Calculated properties

When RaZrO₃ (Pm3̄m) is calculated with r²SCAN, the energy of formation is -3.5 eV/atom.
When Pr₂Ti₃O₉ (Pnma) is calculated with r²SCAN, the volume is 12 Å³/atom.
When the (110) surface of MgFeIr2 (Fm-3m) (slab: large) is calculated with r²SCAN, the adsorption energy of N by r2SCAN is -0.84 eV, the adsorption energy of O by r2SCAN is -0.43 eV and the adsorption energy of N less that of O by r2SCAN is -0.41 eV.
When the (112̄0) surface of La₇BiTi₈Sb₈O₄₈ (P312) is calculated with r²SCAN, the surface energy is 1.9 J/m2.
When BiCd₂Br₂ (P2₁/c) is calculated with r2SCAN+D4, the volume is 33 Å³/atom.
We ran r²SCAN on BaMn₄FeGeP₂ (P4/mmm) and found that its volume is 18 Å³/atom.
When KY₂CuTeSe₃ (Cmcm) is calculated with HSE, the computed least direct gap is 2.20 eV and the computed band gap with spin-orbit coupling is 1.65 eV.
We ran optB86b-vdW on 1T-NbTe2 (P-3m1) and found that its elongation of the equilibrium shape is 1, its flatness of the equilibrium shape is 2.33, its share of the equilibrium shape on its main form of face is 34 %, its mean surface energy of the equilibrium shape is 0.38 J/m², its formation energy of a 5 nm particle is -0.331 eV per atom and its sphericity of the equilibrium shape is 0.84.
We ran r²SCAN on Sc₃Ni₇B₂ (P6₃/mmc) and found that its net moment is 0.0 μB/atom.
When Fe₄As₅Se₃ (P1) is calculated with r²SCAN, the density is 7.24 g/cm³, the energy above competing phases is 43 meV/atom, the cohesive energy is 3.59 eV/atom and the states at Fermi level is 0.20 per eV per atom.
When Y2WO6 (P321) is calculated with r²SCAN, the density is 6.33 g/cm³ and the cohesive energy is 6.99 eV/atom. In the lab, Y2WO6 (P21/m) shows a density of 6630 kg/m³.
We ran r2SCAN+rVV10 on Pr₃SbSe₃ (R3c) and found that its shear modulus is 38 GPa and its Young's modulus is 97 GPa.